(101)-oriented tetragonal FeV4Ge3 surface (space group I4/mcm), 8.5 Å thick layer / r2SCAN+rVV10 (remark: doubtful) / WF: 4.58 eV
(100)-oriented orthorhombic V5Ge surface (space group Cmmm), 4.1 Å thick layer / r2SCAN meta-GGA / density of states within about 0.2 eV of the Fermi energy: 1.148 states/eV per atom
orthorhombic CsI2Br (space group Pnma), neutral V_Br defect, 32 atoms per supercell / RS-DDH / computed widest band gap in the vicinity of the Fermi level: 2.421 eV / computed gap between the highest occupied and lowest unoccupied levels: 2.421 eV / net spin magnetization integrated over the cell: 1 Bohr magnetons / highest spin magnetic moment among all atomic sites: 0.400 Bohr magnetons
trigonal Fe2HfSr3O9 (space group P-3m1), Ru_Fe defect, 1/6 substitution / r2SCAN+rVV10 / substitutional energy: 0.73 eV
LiZnPO4 (space group I-4), (100) surface, 9.5 Å film / HSE06 hybrid DFT / ionization potential: 8.85 eV
monoclinic GaIn2Ag3Se6 (space group C2), Pb_In defect (site 1 of 3), 1/4 substitution / LMBJ / highest spin magnetic moment among all atomic sites: 0.165 Bohr magnetons
(100)-oriented tetragonal AgNiLaSi2 surface (space group P4/nmm), 4.2 Å thick layer / r2SCAN meta-GGA / WF: 2.99 eV
tetragonal Ag2AuSiSe4 (space group I-42m) / SG4 / density of states within about 0.4 eV of the Fermi energy: 0.473 states/eV per atom